DFT results

According to r2SCAN+rVV10, an In dopant on a Sn site (InSn) (5-fold site) in triclinic ZrSnS3Se in P1 (1 in every 4 substituted) has a substitution energy E_sub of 0.33 eV.
According to DFT-PBEsol, tetragonal Nb3Ni2 intermetallic in I4/mmm has a bulk modulus B of 198 GPa.
According to DFT-PBEsol, the (100) facet of tetragonal La6AgGa intermetallic in I4/mmm (thickness t = 5.3 Å) has an electronic DOS in a window of about ±0.2 eV centered on the Fermi energy of 1.582 states/eV per atom.
At the DFT-HSE06 level, a Nb dopant on an Ir site (NbIr) in monoclinic iridium pernitride in P2_1/c (Nb doping level: 12.5%) shows a calculated widest DOS gap near the Fermi level E_F of 0.873 eV and a calculated electronic gap between occupied and empty levels of 0.873 eV.
According to optB88-vdW, the (100) surface of TaNi5 in C2/m (3.8 Å film) (remark: doubtful) has a work function of 4.49 eV.
According to DFT-HSE06, the (11-20) facet of hexagonal rubidium sodium arsenide (Rb2NaAs) in P6_3/mmc (thickness t = 10.8 Å) has an electron affinity of 2.27 eV.
At the DFT-PBEsol level, a neutral K interstitial (K_i) in orthorhombic rubidium potassium zinc germanide (RbKZnGe) in Amm2 (32-atom simulation cell, with respect to the elemental phases) shows a formation energy E_f of 1.44 eV.
At the HSE12+SOC level, the (001) surface of SrCa2Te3 in Immm (6.8 Å film) shows a VBM depth below vacuum of 4.49 eV.
At the r2SCAN+SOC level, rhombohedral PdW15 intermetallic in R-3m (near configuration) (remark: doubtful: it includes the strain energy of another functional's geometry) shows a pair interaction energy (negative = attractive) of -0.555 eV.
At the DFT-HSE06 level, a (100) film of PdAu (about 9 Å thick ({0001} on the underlying hexagonal axes), with Ag for the outermost Au) shows a calculated bandgap energy of 0.00 eV.
According to WC, the (001) facet of scheelite-type calcium molybdate (thickness t = 8.5 Å) (remark: doubtful: it includes the strain energy of another functional's geometry) has a γ_surf of 0.45 J/m2.
According to DFT-HSE06, tetragonal W2RuNi intermetallic in P4/mmm has an electronic DOS in a window of about ±0.4 eV centered on the Fermi energy of 0.421 states/eV per atom.